Simulation summary

CuMgNiSn (F-43m, no. 216)
functional: PET-OMat-S (machine-learned potential)
remark: without LO-TO splitting
highest zone-center phonon frequency: 254 cm⁻¹

Ta10MoW (C2/m), +1.5% biaxial strain in the (001) plane, other dimensions held
functional: EAM (force field)
remark: without LO-TO splitting
highest zone-center phonon frequency: 192 cm⁻¹

ordered In0.8Ga0.2As0.6Sb0.4 (R3m, no. 160), ε_biax = +1.5% in the (11-20) plane, all other strains zero
functional: SOGGA
remark: without LO-TO splitting
highest zone-center phonon frequency: 211 cm⁻¹

Ba2TiFeO6 (Fm-3m)
functional: PET-OMat-S (machine-learned potential)
remark: without LO-TO splitting
highest zone-center phonon frequency: 647 cm⁻¹

P2ZnZr6 (P-62m, no. 189)
functional: PET-OMat-S (machine-learned potential)
remark: without LO-TO splitting
highest zone-center phonon frequency: 286 cm⁻¹

GeMoO2 (C2/m, no. 12)
functional: DFT-r2SCAN
remark: without LO-TO splitting
highest zone-center phonon frequency: 595 cm⁻¹

KORb (P4/nmm, no. 129)
functional: SevenNet-l3i5 (machine-learned potential)
remark: without LO-TO splitting
highest zone-center phonon frequency: 333 cm⁻¹

SbS2 (C2/m), +1% biaxial strain in the (001) plane, other dimensions held
functional: rVV10
remark: without LO-TO splitting
highest zone-center phonon frequency: 440 cm⁻¹